Calculated properties

| Crystal | Space group | System | Method | Remark | Result |
|---|---|---|---|---|---|
| triclinic SnGa4Mg7Ag4Se16 | #1 | - | HSEsol | - | calculated energy gap 1.23 eV |
| Rh2InP2 | I4/mmm | - | r2SCAN+rVV10, for its lowest face | - | surface energy 0.33 J/m^2; work function Φ 4.02 eV |
| tetragonal Ba2AsSe | #141 | - | DFT (r2SCAN) | - | volume 38.3 Å3/atom |
| tetragonal Ir4K3P4 | #139 | - | r2SCAN+rVV10 | - | magnetic moment 0.00 μB per atom |
| BaMgPF | P4/nmm | (103) surface | DFT (r2SCAN) | - | surface formation energy 0.70 J/m^2 |
| Sc4SbTe3 | I4/mmm | - | r2SCAN+rVV10 | - | rigidity modulus 37 GPa; Young's modulus of elasticity 95 GPa |
| orthorhombic AlMg7SbTe7 | #25 | - | a search for surface states (r2SCAN+rVV10) | may differ on a face or cut of like energy | calculated portion of the bandgap spanned by surface states 0.15 eV; calculated energy by which filled surface states extend into the bandgap 0.15 eV; calculated intrusion of empty surface bands into the bulk gap 0.00 eV |
| orthorhombic Zn2Rh4Hf | #65 | - | DFT (r2SCAN) | - | rigidity modulus 89 GPa; Young's modulus of elasticity 231 GPa |